Simulation summary

Task: estimate the rev-vdW-DF2 result for the Al(CH3)2Cl* → Al(CH3)Cl* + CH3* reaction on aluminum-terminated γ-TiAl(110) (remark: this method missed its lab check).
Answer: intrinsic activation energy of the surface step, from the adsorbed reactant 0.08 eV and TS energy vs. gas-phase reactant -1.22 eV

Task: estimate the rev-vdW-DF2 result for the reaction Ta(N(CH3)2)* → Ta(CH3NCH2)* + H* on Si-terminated TaSi2(10-12) (remark: this method missed its lab check; the barrier may be too low, as DFT didn't follow the whole path).
Answer: intrinsic activation energy of the surface step, from the adsorbed reactant 1.02 eV

Task: estimate the RPBE//rev-vdW-DF2 result for cleavage of hydrogen from surface-bound CH2CHCHC, with CHCHCHC and H both staying adsorbed, on RuAl(100) terminated by aluminum.
Answer: intrinsic activation energy of the surface step, from the adsorbed reactant 1.31 eV

Task: estimate the r2SCAN+rVV10//rev-vdW-DF2 result for the reaction SiHI2* → SiHI* + I* on Si-terminated Mo3Si(110) (remark: the same calculation in rev-vdW-DF2 missed its lab check).
Answer: intrinsic activation energy of the surface step, from the adsorbed reactant 0.22 eV